Calculated properties

Within r²SCAN, orthorhombic Ni$_{3}$(BO$_{3}$)$_{2}$ in Pnnm is found to have a crystal density of 4.91 g/cc, an energy above the convex hull of competing phases of -9 meV atom⁻¹ and an E$_{coh}$ of 5.76 eV/atom.
Within GGA-PBEsol, orthorhombic Pr$_{3}$SbTe$_{2}$ in Immm is found to have a crystal density of 6.97 g/cc, an energy above the convex hull of competing phases of -2 meV atom⁻¹ and a DOS at E$_{F}$ of 0.49 per eV per atom.
Experimentally, Sc2Te3 (phase not stated) has a density of 5.29 g/cm³ and a cohesive energy of 4.38 eV per atom (heats of formation). Sc2Te3 in C2/m was studied in r2SCAN+rVV10, where its crystal density equals 5.29 g/cc, its energy above the convex hull of competing phases equals -49 meV atom⁻¹ and its E$_{coh}$ equals 4.63 eV/atom.
tetragonal Sr$_{3}$Ga$_{2}$O$_{6}$ in I4/mmm was studied in r²SCAN, where its crystal density equals 5.52 g/cc, its energy above the convex hull of competing phases equals 15 meV atom⁻¹ and its E$_{coh}$ equals 5.18 eV/atom.
hexagonal CaCuGe in P$\bar{6}$m2 was studied in r²SCAN, where its crystal density equals 4.90 g/cc, its energy above the convex hull of competing phases equals 21 meV atom⁻¹, its E$_{coh}$ equals 3.78 eV/atom and its DOS at E$_{F}$ equals 0.36 per eV per atom.
cubic Pd$_{7}$Tl in Fm$\bar{3}$m was studied in r²SCAN, where its crystal density equals 12.56 g/cc, its energy above the convex hull of competing phases equals 18 meV atom⁻¹, its E$_{coh}$ equals 3.95 eV/atom and its DOS at E$_{F}$ equals 1.41 per eV per atom.
Within r2SCAN+rVV10, monoclinic Sr$_{2}$Cu$_{2}$ZrSe$_{5}$ in C2/m is found to have a crystal density of 5.69 g/cc, an energy above the convex hull of competing phases of -2 meV atom⁻¹ and an E$_{coh}$ of 4.65 eV/atom.
Ca4Au3Sb in Im-3m was studied in r2SCAN+rVV10, where its crystal density equals 7.46 g/cc, its energy above the convex hull of competing phases equals 48 meV atom⁻¹, its E$_{coh}$ equals 3.78 eV/atom and its DOS at E$_{F}$ equals 0.31 per eV per atom.
Within r2SCAN+rVV10, Sr4BiNTe in I4mm is found to have a crystal density of 5.30 g/cc, an energy above the convex hull of competing phases of 31 meV atom⁻¹ and an E$_{coh}$ of 3.86 eV/atom.
Within r²SCAN, monoclinic Sr$_{3}$Zn$_{2}$P$_{4}$ in C2/m is found to have a crystal density of 4.17 g/cc, an energy above the convex hull of competing phases of 2 meV atom⁻¹, an E$_{coh}$ of 3.45 eV/atom and a DOS at E$_{F}$ of 0.05 per eV per atom.
Measurements on Ni3Si (Pm-3m) find a density of 7.87 g/cm³. Ni3Si in Pm-3m was studied in r²SCAN, where its crystal density equals 8.15 g/cc, its energy above the convex hull of competing phases equals -19 meV atom⁻¹, its E$_{coh}$ equals 5.09 eV/atom and its DOS at E$_{F}$ equals 0.51 per eV per atom.
tetragonal Zr$_{4}$NbC$_{5}$ in I4/mmm was studied in r²SCAN, where its crystal density equals 6.78 g/cc, its energy above the convex hull of competing phases equals 17 meV atom⁻¹, its E$_{coh}$ equals 7.66 eV/atom and its DOS at E$_{F}$ equals 0.21 per eV per atom.
Within r²SCAN, Ba2YGaTe5 in Cmc21 is found to have a crystal density of 5.44 g/cc, an energy above the convex hull of competing phases of 7 meV atom⁻¹ and an E$_{coh}$ of 4.04 eV/atom.
Within r²SCAN, tetragonal Ag$_{2}$HgSiSe$_{4}$ in I$\bar{4}$ is found to have a crystal density of 6.09 g/cc, an energy above the convex hull of competing phases of 6 meV atom⁻¹ and an E$_{coh}$ of 2.95 eV/atom.
Within r²SCAN, tetragonal Tm$_{2}$Ni$_{2}$Sn in P4/mbm is found to have a crystal density of 10.18 g/cc, an energy above the convex hull of competing phases of 18 meV atom⁻¹ and a DOS at E$_{F}$ of 0.54 per eV per atom.
Within r²SCAN, hexagonal Hf$_{2}$CBi in P6$_{3}$/mmc is found to have a crystal density of 13.25 g/cc, an energy above the convex hull of competing phases of 24 meV atom⁻¹, an E$_{coh}$ of 6.36 eV/atom and a DOS at E$_{F}$ of 0.41 per eV per atom.
In the lab, V2O5 (Pmmn) shows a cohesive energy of 5.56 eV per atom. In the lab, V2O5 (orthorhombic, Pmmn) shows a density of 3.35 g/cm³ (theoretical density). Within r²SCAN, V2O5 in P4/n is found to have a crystal density of 3.41 g/cc, an energy above the convex hull of competing phases of -67 meV atom⁻¹ and an E$_{coh}$ of 5.84 eV/atom.
Within GGA-PBEsol, orthorhombic Sc$_{4}$Bi$_{3}$Se in Cmmm is found to have a crystal density of 7.49 g/cc, an energy above the convex hull of competing phases of 42 meV atom⁻¹ and a DOS at E$_{F}$ of 0.38 per eV per atom.
orthorhombic Ti$_{3}$CO$_{2}$ in Fddd was studied in r²SCAN, where its crystal density equals 5.23 g/cc, its energy above the convex hull of competing phases equals 51 meV atom⁻¹, its E$_{coh}$ equals 6.75 eV/atom and its DOS at E$_{F}$ equals 0.40 per eV per atom.
Within r²SCAN, La3BiO6 in P21/c is found to have a crystal density of 5.71 g/cc, an energy above the convex hull of competing phases of 127 meV atom⁻¹ and an E$_{coh}$ of 6.10 eV/atom.
K2TeSe3 in P21/c was studied in r2SCAN+rVV10, where its crystal density equals 3.55 g/cc, its energy above the convex hull of competing phases equals 8 meV atom⁻¹ and its E$_{coh}$ equals 2.91 eV/atom.
tetragonal Cu$_{2}$MgGeSe$_{4}$ in I$\bar{4}$2m was studied in r2SCAN+rVV10, where its crystal density equals 5.02 g/cc, its energy above the convex hull of competing phases equals 23 meV atom⁻¹ and its E$_{coh}$ equals 3.68 eV/atom.
hexagonal Hf$_{3}$Zr$_{5}$N$_{8}$ in P$\bar{6}$m2 was studied in r²SCAN, where its crystal density equals 9.63 g/cc, its energy above the convex hull of competing phases equals 46 meV atom⁻¹, its E$_{coh}$ equals 7.28 eV/atom and its DOS at E$_{F}$ equals 0.14 per eV per atom.
Within r²SCAN, tetragonal BaY$_{2}$O$_{2}$ in I4/mmm is found to have a crystal density of 3.95 g/cc, an energy above the convex hull of competing phases of 75 meV atom⁻¹, an E$_{coh}$ of 5.70 eV/atom and a DOS at E$_{F}$ of 0.43 per eV per atom.
tetragonal Zr$_{4}$CuP in P4/mcc was studied in r²SCAN, where its crystal density equals 6.75 g/cc, its energy above the convex hull of competing phases equals 65 meV atom⁻¹, its E$_{coh}$ equals 5.63 eV/atom and its DOS at E$_{F}$ equals 0.81 per eV per atom.
Sb4(P2Se6)3 in P21/c was studied in r2SCAN+rVV10, where its crystal density equals 4.64 g/cc, its energy above the convex hull of competing phases equals -39 meV atom⁻¹ and its E$_{coh}$ equals 3.08 eV/atom.
Within r²SCAN, hexagonal LuCo$_{3}$Be$_{2}$ in P6/mmm is found to have a crystal density of 8.45 g/cc, an energy above the convex hull of competing phases of -4 meV atom⁻¹, an E$_{coh}$ of 4.58 eV/atom and a DOS at E$_{F}$ of 0.42 per eV per atom.
cubic MgCd$_{3}$S$_{4}$ in P$\bar{4}$3m was studied in r²SCAN, where its crystal density equals 4.12 g/cc, its energy above the convex hull of competing phases equals 11 meV atom⁻¹ and its E$_{coh}$ equals 3.11 eV/atom.
When PdSe (P42/m) is measured, the density is 7.8 g/cm³. Within r²SCAN, PdSe in P42/m is found to have a crystal density of 7.68 g/cc, an energy above the convex hull of competing phases of -22 meV atom⁻¹, an E$_{coh}$ of 3.70 eV/atom and a DOS at E$_{F}$ of 0.05 per eV per atom.
Within r²SCAN, Ni6Rh7 in R-3m is found to have a crystal density of 9.93 g/cc, an energy above the convex hull of competing phases of 395 meV atom⁻¹, an E$_{coh}$ of 4.68 eV/atom and a DOS at E$_{F}$ of 1.18 per eV per atom.
Within r2SCAN+rVV10, AgIn2AsSe2 in I-4m2 is found to have a crystal density of 5.68 g/cc, an energy above the convex hull of competing phases of 15 meV atom⁻¹ and an E$_{coh}$ of 3.26 eV/atom.
Within r²SCAN, Ni4SnSb12 in Im-3 is found to have a crystal density of 7.61 g/cc, an energy above the convex hull of competing phases of 74 meV atom⁻¹, an E$_{coh}$ of 3.13 eV/atom and a DOS at E$_{F}$ of 0.55 per eV per atom.